LaIr<sub>5</sub> in P6/mmm, no. 191 by r²SCAN -> worst-axis ρ<sub>0λ</sub> 9.48 ×10⁻¹⁶ Ω m²
YSc<sub>2</sub>MgN in P4/mmm, no. 123 by r²SCAN -> worst-axis ρ<sub>0λ</sub> 31.7 ×10⁻¹⁶ Ω m², transport spin polarization -12 %
MnSn2 in Fddd by r²SCAN -> worst-axis ρ<sub>0λ</sub> 30.5 ×10⁻¹⁶ Ω m²
La<sub>2</sub>MnCuN in P4/mmm, no. 123 by r²SCAN -> worst-axis ρ<sub>0λ</sub> 22.4 ×10⁻¹⁶ Ω m²
ScTiAg in P4/nmm, no. 129 by r²SCAN -> worst-axis ρ<sub>0λ</sub> 23.7 ×10⁻¹⁶ Ω m²
Ba<sub>2</sub>AgZn<sub>5</sub> in Cmcm, no. 63 by r²SCAN -> worst-axis ρ<sub>0λ</sub> 33.3 ×10⁻¹⁶ Ω m²
Mo<sub>5</sub>Ge<sub>3</sub> in I4/mcm, no. 140 by r²SCAN -> worst-axis ρ<sub>0λ</sub> 18.9 ×10⁻¹⁶ Ω m²
FeRh2Cu in P4/mmm by r²SCAN -> worst-axis ρ<sub>0λ</sub> 58.8 ×10⁻¹⁶ Ω m²